DFT results

According to RPBE//rev-vdW-DF2, AlClI₃(ads) → AlI₃(ads) + Cl(ads) on Al-terminated NiAl(100) (remark: an adsorbate has partly split) has an E_a from the adsorbed reactant of 0.18 eV.

At the RPBE//rev-vdW-DF2 level, Ru(CO)₄* → Ru(CO)₃* + CO* on Ru(0001) precovered with 7.9 O atoms/nm² (supercell area of 1.02 nm²) (remark: a ligand is bound by another atom than usual) shows an E_a from the adsorbed reactant of 0.10 eV.

According to optB88-vdW//rev-vdW-DF2, the loss of one H atom from adsorbed Rh(CH₂CHCH₂)(CO)₂ to the Rh(211) surface, leaving Rh(CH₂CHCH)(CO)₂* and H*, at an oxygen precoverage of 7.5 atoms per nm² (supercell area of 1.07 nm²) (remark: the same calculation in rev-vdW-DF2 missed its lab check on clean surfaces' barriers; the layer rearranges into a higher form than its reference, and a lower one may exist) has an E_a from the adsorbed reactant of 0.63 eV and a transition-state level on the energy profile, with the gas-phase reactant as zero of -1.67 eV.

At the RPBE//rev-vdW-DF2 level, the reaction Ir(EtCp)(cod)* → Ir(EtCp)* + cod* on Ir(111) precovered with 0.6 (EtCp) per nm² (1.61 nm² cell, cod: 1,5-cyclooctadiene) (remark: a lower path, on which other bonds change too, may exist; DFT didn't follow the whole path; the reactant is unbound in this method, so this means little) shows an E_a from the adsorbed reactant of 1.77 eV.

According to optB88-vdW//rev-vdW-DF2, N₂H₄* → NH₂NH* + H* on Mo(321) precovered with 12.6 NH/nm² (supercell area of 1.11 nm²) (remark: the same calculation in rev-vdW-DF2 missed its lab check on clean surfaces' barriers) has an E_a from the adsorbed reactant of 0.68 eV, a reverse activation barrier from the separately adsorbed products of 1.84 eV and a TS energy shift, covered minus clean surface, gas-referenced of 0.72 eV.

At the r2SCAN+rVV10//rev-vdW-DF2 level, the elementary step CHCCCC* → CHCCC* + C* on RuAl(110) with mixed Al/Ru termination (remark: the same calculation in rev-vdW-DF2 missed its lab check; the slab's lower magnetic state isn't used) shows an E_a from the adsorbed reactant of 1.04 eV.